DFT results

## NaZn2GaSe4 [I-42m]
r2SCAN results
max. principal κL (300 K, BTE, r2SCAN): 3.47 W/(m K)
r2SCAN gain in phonon thermal conductivity at 300 K with all elements monoisotopic: 1.7 %

## Ge3N4 [P31c]
r2SCAN results
max. principal κL (300 K, BTE, r2SCAN): 59.02 W/(m K)